Calculated properties

Bi2Sc2Ca2P (I4/mmm)
functional: r2SCAN+rVV10
states at the Fermi level: 0.60 per eV per atom